Computed values

Ta2BaRb2O7 (I4/mmm)
functional: HSE06 hybrid DFT
computed bandgap energy: 3.59 eV